According to r2SCAN+rVV10, an N atom (in C8H26N4Zr; bonded to H, 2 C and Zr; donating an H bond to O) of reacted Zr(NMe2)4 (turned into C8H26N4Zr (with H2 from the slab, on O)) on α-cristobalite SiO2(101) with 4.9 single silanols per nm² (coverage 0.61 per nm²) (remark: other products may be lower) has a d(N–H) of 1.07 Å, a d(N–C) of 1.47 Å, a d(N–Zr) of 2.34 Å, a length of the hydrogen bond donated to oxygen, measured between H and the acceptor of 1.57 Å and a z − z(top heavy atom of the adsorbate-free surface) of 1.6 Å.
According to r2SCAN+rVV10, a surface N atom (bonded to H and Si, and to Hf of the adsorbate; accepting an H bond from N; 0.1 Å above the adsorbate-free surface's top heavy atom) beside the adsorbed product of the step N-Hf(NEtMe)3* + NH3 → N-Hf(NH2)(NEtMe)2* + HNEtMe (earlier: Hf(NEtMe)4 binds at N-H and loses NEtMe as HNEtMe) on β-Si3N4(0001) with 6.0 NH2 and 6.0 NH per nm² (coverage 0.67 per nm²) (remark: the product may have lower forms) has a d(N–H) of 1.01 Å, a d(N–Si) of 1.70 Å, a N–Hf bond length to the adsorbate of 2.12 Å and a H···acceptor distance of the hydrogen bond accepted from N of 2.24 Å.